According to r2SCAN+rVV10, the (100) surface of Pb3SnTe4 (Pm-3m) (atoms: as cut) has an ionisation energy I at the semilocal level of 3.96 eV and a CBM depth below vacuum (semi-local functional) of 3.76 eV.

According to r2SCAN+rVV10, the (10-1) surface of GaPSe2S2 (C2) has an ionisation energy I at the semilocal level of 6.23 eV and a CBM depth below vacuum (semi-local functional) of 4.34 eV.